Q: What does r2SCAN+rVV10 give for tetragonal Co2ZrP2 (I4/mmm, tetragonal)?
A: The V/N is 12.6 Å³ per atom.

Task: estimate the HSE06 hybrid DFT result for AgHg2GaSe3S (Cm).
Answer: V/N 26.4 Å³ per atom